First-principles data

MgLaIrSi2 (space group #119), (100) surface plane, 8.2 Å thick film | optB86b-vdW (remark: doubtful: it includes the strain energy of another functional's geometry) | specific surface energy: 1.57 J/m^2
MgZn5S3Se3 (space group Cm), neutral Se vacancy (site 1 of 3), 36-atom cell | HSE06 | calculated largest energy gap near the Fermi level: 2.620 eV | calculated E_LUMO − E_HOMO: 2.620 eV
Fe3Nb3SO11 (space group #1), two dopants in close proximity | PBEsol+DMFT (remark: not the ground state) | maximum PM-phase persistent d-shell moment: 4.758 μB | max. d-shell μ_inst: 4.781 μB
Y2CBr2 (space group #166), point defect As_C, on 1 of 7 sublattice sites | LDA (remark: doubtful: it includes the strain energy of another functional's geometry) | substitution energy: -1.88 eV
La5P4S (space group #12), point defect As_P (site 1 of 2), on 1 of 12 sublattice sites | SG4 | N(E) within ~0.4 eV of EF: 0.241 states/eV per atom
MgCr4S8 (space group #166) | HSE06 | N(E) within ~0.4 eV of EF: 0.257 states/eV per atom | spin polarization near EF: 78.16 % | largest on-site spin moment: 2.973 μB
Pd3S (space group #63), point defect Bi_Pd (9-fold site), on 1 of 24 sublattice sites | HSE06 | substitution energy: 0.90 eV
uranium diarsenide (space group #62), (010) surface plane, 7.6 Å thick film | LDA | magnetic moment per atom: 0.67 μ_B/atom